First-principles data

r2SCAN meta-GGA gives hydrogen at the coincidence-site-lattice interface between copper (111) and tantalum-terminated rock-salt TaN(111) (solute coverage 1 atom per 0.72 nm², 13:9 coincidence cell, 13.9° rotation, TaN strained -2.3% and -2.3%) (remark: not checked against measurements; an idealized interface, with no sites tried inside the TaN; the partner has distorted) an E_seg,min (from a bulk Cu interstitial site, negative if bound) of -0.63 eV.

RPBE gives O at the Σ11 (332)[1-10] symmetric tilt grain boundary in fcc Cu (one solute atom per 1.20 nm²) (remark: the same calculation in r2SCAN missed its lab check) an E_seg,min (from a bulk Cu interstitial site, negative if bound) of -0.84 eV.

DFT (PBEsol) gives the Cu(111)/Si-terminated 3C-SiC(111) coincidence interface containing O (solute coverage 1 atom per 0.72 nm², 13:9 coincidence cell, 13.9° rotation, SiC strained -1.4% and -1.4%) (remark: not checked against measurements; an idealized interface, with no sites tried inside the SiC) an E_seg,min (from a bulk Cu interstitial site, negative if bound) of -2.43 eV.

RPBE gives carbon at the coincidence-lattice interface of copper (111) with the titanium-terminated (111) face of TiN (solute coverage 1 atom per 0.66 nm², 4:3 coincidence cell, 30° rotation, TiN strained -2.4% and -2.4%) (remark: not checked against measurements; an idealized interface, with no sites tried inside the TiN) an E_seg,min (from a bulk Cu interstitial site, negative if bound) of -2.19 eV.